Simulation summary

antipolar orthorhombic (Pbca) ZrO2 with Sc on 6.25% of the cation sites and H on 3.12% of the anion sites, stress-free, one quasi-random Zr30Sc2O62H2 cell by LDA (remark: not checked against measurements) -> shortest axis of the pseudocubic unit cell 4.982 Å, second-longest pseudocubic lattice parameter 5.032 Å, longest cell edge in the pseudocubic setting 5.200 Å
O dangling bond with a single Hf back neighbor near the interface of an amorphous HfO2 film on monolayer WSe2, 1.2 Å into the amorphous HfO2 from interface 1, total charge 0, reaction: O-H → bare O + H on a nearby anion by HSE06+D3(BJ) (remark: one path at one site in one model; not checked against measurements) -> activation energy of the forward reaction 1.72 eV
single-silanol-terminated (101) surface of α-cristobalite SiO2 with a hydroxyl density of 4.9 nm⁻², etch step (*CH2)(*O)2SiF + CH3F(g) → (*CH2)(*O)SiF2 + *OCH3 (CH3F breaking the Si-O back bond; CH2 in place of one of the site's O neighbours), 1.63 nm² slab model by r2SCAN+rVV10 (remark: not checked against measurements) -> adsorption energy E_ads before reaction (negative = exothermic) -0.44 eV, E_rxn (product minus isolated reactants) 0.81 eV, energy of reaction from isolated reactants to product at the most favorable site sampled 0.23 eV
C in Fd-3m, substitutional titanium dopant, q = -1, 1 unpaired spin by r2SCAN (remark: rough, as its electronic state depends on the k-points) -> Ti–C distance to the 4 nearest C neighbors 1.85 Å, radial force constant k_r between Ti and each of its 4 nearest C neighbours 28.5 eV/Å²
a-HfO2/ML-WS2, Hf atom (bonded to 5 O at 1.92 to 2.19 Å; 2.5 Å from the defect's centre; 6.7 Å into the amorphous HfO2 from the interface) at an O vacancy (charge +2; 5.2 Å into the amorphous HfO2 from the interface) in a stack by HSE06 on HSE06+D3(BJ) geometries (remark: one small model of the interface; includes a wider rearrangement of the stack) -> ground-state intrinsic atomic orbital (IAO) charge on the hafnium atom 1.57 e
Mo in Im-3m, Cl-F complex (substitutional Cl and off-center substitutional F on two Mo sites), separated by 2.53 Å, their lattice sites by 3.15 Å, no host atom adjacent to both, 4 Mo around F, 108-site supercell by PBEsol on rescaled r2SCAN geometries (remark: the same calculation in r2SCAN missed its lab check on indium's pairs in Cu and Ag; may include binding to the vacancy beside F; the interaction reaches far, so further shells and periodic images may matter) -> binding energy E_b (positive values indicate an attractive interaction) 0.999 eV
fluorinated alpha-Al2O3(0001), 10.2 F/nm², reaction Al* + 3 F* + 2 THF(g) → Al vacancy + AlF3(THF)2(g) at a top Al atom (originally bonded to 3 F and 3 O), reconstructed surface, 1.37 nm² cell by RPBE//r2SCAN+rVV10 (remark: not checked against measurements; the surface has many rebuilt forms, and lower ones may exist) -> overall ΔE per removed atom 1.37 eV
non-crystalline Ga-Zn oxide of metal composition Ga:Zn = 5:1, O atom (bonded to 3 Ga; to 2 Ga and 1 Zn without the defect; 2.67 Å from the defect) at interstitial H (charge -1; as H on metal; nearest metals Ga at 1.5 Å, Zn at 2.2 Å, Ga at 2.7 Å, Ga at 3.0 Å and Ga at 3.3 Å) by HSE06 on r2SCAN geometries (remark: such values missed their lab check; a learned potential made the glass; usually not the lowest form at this charge; includes a lasting rearrangement of the glass; the sign means little, as η is near 1) -> ¹⁷O quadrupole coupling constant (C_Q) 5.33 MHz
bare GaN(10-10), ordered monolayer of the phosphonic acid C11H26NO3P (R-PO(OH)2 → RPO3H* + H*, R = 11-aminoundecyl, H* on a surface anion) by rev-vdW-DF2 (remark: this kind of calculation missed its lab check; at one density or more, protons moved, so the layer isn't quite the equation's product) -> grafting density σ with minimum energy per molecule (σ = 2.43, 3.04 or 4.06) 3.04 molecules/nm²
clean, distorted cubic TaN(100) surface, N atom (bonded to 2 C and Hf, and to Ta of the surface; N-C 1.47 Å, N-Hf 2.29 Å, N-surface Ta 2.30 Å; one of 2 alike) of intact adsorbed Hf(NMe2)4, adsorbed at a surface density of 0.65 × 10¹⁴ per cm² by r2SCAN+rVV10 (remark: the thin slab distorts; the surface is metastable, as it has a lower form) -> z − z(top heavy atom of the adsorbate-free surface) 1.8 Å
Ge, gallium–gallium defect pair (Ga_Ge–Ga_Ge), overall spin moment 1 μB when the defect charge is -1, 0 μB when it is -2 by HISS (remark: the pair isn't bound at some charges) -> offset ΔQ of the potential energy curve minima for charge states -1 and -2 2.05 amu^½ Å, largest atomic displacement between the -1 and -2 charge states 0.10 Å
non-crystalline SiC hydrogenated to 42 at.% H (cell formula Si40C44H60), reaction Si-CH3 + H2S → Si-SH + CH4 of one molecule with one Si-CH3 bond, at one 1.87 Å bond picked for a low transition state, with the attacked Si bonded to 1 H and 3 C, and the leaving C to 3 H and 1 Si at angles of 107°, 112° and 114° to the bond, before the molecule comes by r2SCAN+rVV10 (remark: the glass is a bond-switching model) -> q_Bader(attacked Si) 2.70 e, Bader charge of the leaving carbon -0.74 e
gaseous SiHBrI, name: bromoiodosilyl radical by binary-encounter-Bethe (BEB) theory on G0W0 levels//ωB97X-D3(BJ) (remark: not checked against measurements) -> ⟨σ_ion v⟩ for Maxwellian electrons at kT_e = 2 eV 6.4e-16 m³/s, ⟨σ_ion v⟩ for Maxwellian electrons at kT_e = 3 eV 4.7e-15 m³/s, ⟨σ_ion v⟩ for Maxwellian electrons at kT_e = 5 eV 2.7e-14 m³/s, ⟨σ_ion v⟩ for Maxwellian electrons at kT_e = 10 eV 1.2e-13 m³/s
amorphous In-Ga-Zn oxide (In:Ga:Zn = 2:1:1), O atom (bonded to 2 In, 1 Ga and 1 Zn; to 3 In, 1 Ga and 1 Zn without the defect; 2.70 Å from the defect) at an O vacancy holding two H (charge 0; as two H on metals; the missing O was bonded to 1 In, 2 Ga and 1 Zn; nearest metals Ga at 1.7 Å, Zn at 1.8 Å, In at 2.2 Å, Ga at 3.1 Å and In at 3.7 Å) by LAK on r2SCAN geometries (remark: such values missed their lab check; a learned potential made the glass) -> ¹⁷O quadrupole coupling constant (C_Q) 2.90 MHz
polar orthorhombic (Pca21) HfO2 with Sc on 6.25% of the cation sites and compensating vacancies on 1.56% of the O sites, +1% biaxially strained (001) film, disorder represented by a single Hf30Sc2O63 SQS, concerted polarization flip, polar and spacer layers exchanging roles by r2SCAN+rVV10 (remark: not checked against measurements) -> ferroelectric switching barrier 41.2 meV per formula unit, energy difference between the reversed and initial states at fixed dopant positions 9.0 meV per formula unit, spontaneous polarization P_s (half the switched charge along c) 47.2 μC/cm2
gas-phase formation of W(OH)4Br and HBr from W(OH)3Br2 and H2O by protonolysis by transition-state theory with Eckart tunneling on PW6B95-D3(BJ)//ωB97X-D3(BJ) (remark: the same calculation in ωB97M-V missed its lab check on rates; strong spin-orbit coupling is left out) -> log10 rate constant (cm3 molecule-1 s-1, 100 °C, high-P limit) -14.5, log10 rate constant (cm3 molecule-1 s-1, 200 °C, high-P limit) -14.5, log10 rate constant (cm3 molecule-1 s-1, 300 °C, high-P limit) -14.4, log10 rate constant (cm3 molecule-1 s-1, 400 °C, high-P limit) -14.4
amorphous InGaZnO4 with an amorphous Al2O3 overlayer, O atom (bonded to 1 W at 1.78 Å and 2 Zn at 2.07 to 2.30 Å; bonded to the added W; 5.3 Å into the amorphous InGaZnO4 from the interface) at W on Ga's site with added H (charge +4; 6.7 Å into the amorphous InGaZnO4 from the interface) in a stack by r2SCAN ΔSCF on HSE06 geometries (remark: atoms' shifts narrowly missed their lab check; one small model of the interface; includes a wider rearrangement of the stack) -> O 1s XPS peak shift toward higher binding energy from the average position inside the amorphous InGaZnO4 before the defect is introduced 1.31 eV
gas-phase dissociative ionization e⁻ + Sc(NMe2)2(OH) → Sc(NMe2)(OH) + NMe2⁺ (rearranged) + 2 e⁻ by B2GP-PLYP-D3(BJ)//ωB97X-D3(BJ) (remark: not checked against measurements) -> thermodynamic threshold (T = 0 K) 9.51 eV
amorphous In-Ga oxide (In:Ga = 2:1), O atom (bonded to 1 In and 2 Ga; 2.87 Å from the defect) at an O vacancy holding two H (charge 0; as two H on metals; the missing O was bonded to 1 In and 2 Ga; nearest metals Ga at 1.9 Å, Ga at 2.0 Å, In at 2.5 Å, In at 3.1 Å and In at 3.3 Å) by r2SCAN (remark: not checked against measurements; a learned potential made the glass; with the core hole its sign may differ) -> initial-state O 1s core-level shift (CLS) from the mean O binding energy in the defect-free film -0.01 eV, initial-state ΔBE(O 1s) vs. the same atom without the defect 0.26 eV
V_O in a TiN(001)-electrode stack of amorphous Al2O3, 2.2 Å from the outermost atomic plane of the electrode at interface 1, coordinated by 3 Al and 1 Ti, 8.6×10¹³ cm⁻² by LAK (remark: one site in one model; includes a wider rearrangement of the stack; not checked against measurements) -> electrode scavenging energy for this O, substituting an interior N that is pushed to or towards the interface, negative if favorable 6.28 eV
[CH3][N]1[SiH]2[N]([CH3])[C]12[CH3] adsorbed on Ni(111) by rev-vdW-DF2 (remark: some starts fell apart, so it may be short-lived) -> change in zero-point energy upon adsorption 0.02 eV, net Bader charge of the adsorbate 0.58 e, ΔΦ_ads at an area of 0.85 nm² per adsorbate -2.31 eV, largest harmonic frequency of the adsorbed species 3050 cm^-1
non-crystalline In-Zn oxide of metal composition In:Zn = 5:1, O atom (bonded to 3 In; 3.41 Å from the defect) at interstitial H (charge -1; as H on metal; nearest metals In at 1.9 Å, In at 1.9 Å, In at 2.3 Å, In at 3.0 Å and Zn at 3.6 Å) by LAK on r2SCAN geometries (remark: such values missed their lab check; a learned potential made the glass; usually not the lowest form at this charge) -> ¹⁷O quadrupole coupling constant (C_Q) 2.99 MHz
wurtzite AlN in P63mc, Ca on Al's site next to Ge on Al's site, charge -1, spin 1/2, about C1 symmetry, nucleus: Al with 4 N at 1.83 to 1.90 Å, 3.27 Å from the atom with the most spin by r2SCAN on HSE06 geometries (remark: this charge is never the stable one; the isotropic part lacks core polarization) -> ²⁷Al isotropic hyperfine coupling constant 27.0 MHz, ²⁷Al dipolar hyperfine coupling b (A_∥ = a_iso + 2b) 2.34 MHz
non-crystalline In-Zn oxide of metal composition In:Zn = 1:2, O atom (bonded to 2 In and 1 Zn at 2.02 to 2.12 Å), no defects, quench #6 by HSE06 on r2SCAN geometries (remark: such values missed their lab check; a learned potential made the glass) -> ¹⁷O quadrupole coupling constant (C_Q) 4.74 MHz
reaction HI* → H* + I* on Co/Si-terminated CoSi(100) precovered with 6.0 I per nm², lateral cell area: 1.17 nm² by rev-vdW-DF2 (remark: this method missed its lab check on clean surfaces' barriers) -> activation energy from the adsorbed reactant 0.63 eV, reverse activation barrier from the separately adsorbed products 0.75 eV, transition-state energy relative to the gas-phase reactant 0.32 eV
clean MgO(100), band of the Si-C stretch of CH3 bonded to Mg and Si (mixed with the symmetric Si-C stretch of CH3 bonded to Si; one mode per cell) at the reacting site after the step SiMe3(NMe2) → SiMe3* + NMe2*, A_cell = 1.4 nm² by HSE06-D3(BJ) (remark: not checked against measurements; the product may have lower forms) -> integrated IR absorption intensity per cell, polarised along the surface normal 3.6 km/mol
Ni2Si in Pnma, Ga migration by the vacancy mechanism, on Ni's site, paired with a vacancy of Ni, axes b < a < c by r2SCAN -> Bader charge on Ga at the saddle point 0.36 e, μ(Ga) at the transition state 0 Bohr magnetons, relaxation volume ΔV_rel at the transition state 4.2 Å3, d_min(Ga-Si) at the TS 2.43 Å, d_min(Ga-Ni) at the TS 2.48 Å
rutile TiO2, substitutional technetium on the titanium site, charge -2, spin 3/2, about Cs symmetry, nucleus: O with 2 Ti at 1.86 to 1.95 Å and 1 Tc at 2.06 Å, 2.06 Å from the atom with the most spin, mean of 2 alike by r2SCAN on HSE06 geometries (remark: this charge is never the stable one; in a test radical the isotropic part was over 25% off the all-electron value) -> isotropic part of the ¹⁷O hyperfine tensor -2.66 MHz, anisotropic ¹⁷O hyperfine coupling constant b (A∥ = a + 2b) -1.62 MHz
the first transition state in the aqueous cleavage of the Si-Si bond of Si(OH)-Si at a corner of a ten-atom cage cut from silicon and capped with H, as on a (111) face (a cluster model of silicon) by water (helped by NH3), 3 further explicit waters, etchant at 1 mol/L, direct path with no adduct; at this point: Si-O forms, Si-Si breaks and H transfer by ωB97M-V/SMD//B3LYP-D4 -> Wiberg bond index of the Si–Si bond to the leaving group 0.74, charge of the central Si in Knizia's intrinsic atomic orbital scheme 0.74 e, IAO charge on the leaving Si 0.04 e, forming-bond Si–O Wiberg index 0.36
single tantalum adatom at the B-type step edge, with its triangular microfacet, on rhenium (0001) by PBEsol (remark: the same calculation in r2SCAN+rVV10 missed its lab check on metal adatoms) -> adsorption energy at the step foot, relative to the free atom (negative = bound) -8.918 eV
polar dissociation of gaseous BCl2(NiPr2) under electron impact (negative ion: BCl2⁻, positive ion: rearranged NiPr2⁺) by B2GP-PLYP-D3(BJ)//ωB97X-D3(BJ) (remark: not checked against measurements) -> thermodynamic threshold (T = 0 K) 8.57 eV
zincblende Si0.5Ge0.5, fluorine–oxygen defect pair (F_i–O_i), an ordered alloy, charge 0, spin 1/2, about Cs symmetry, nucleus: Si with 4 Ge at 2.38 to 2.40 Å, 2.38 Å from the atom with the most spin by HSE06 (remark: this charge is never the stable one; sensitive to the k-mesh) -> N↑ − N↓ in the atom's Voronoi cell 0.056 electrons, s-orbital spin population in the atom's PAW sphere 0.003 electrons, spin-up minus spin-down p occupation in the atom's PAW sphere 0.014 electrons, d-projected spin magnetization within the atom's PAW sphere 0.004 electrons